Formula & Case & Theory & Remark & H-H separation at the saddle point (bond formed in the reaction) [angstrom] & d$_{TS}$(As–Si) of the bond formed in the reaction [angstrom] & d$_{TS}$(Si–H) of the bond cleaved in the reaction [angstrom] & d$_{TS}$(As–H) of the bond cleaved in the reaction [angstrom] & Lower bound on the imaginary frequency of the transition state [cm⁻¹] \\
\hline
H/Si$_{0.5}$Ge$_{0.5}$(100)-(2×1) (two H per dimer, one on each atom) & reaction Si-H* + AsH3 → Si-AsH2* + H2, 1.22 nm² cell & r2SCAN+rVV10 & one random arrangement of the alloy & 0.97 & 2.83 & 1.79 & 1.79 & 1032 \\